Q: What does DFT (PBEsol) give for ordered Ga0.5Al0.5N [P3m1, No. 156] (+1% isotropic strain within the (0001) plane)?
A: The lattice strain Δd/d_0 of the (0001) planes is -0.519 %.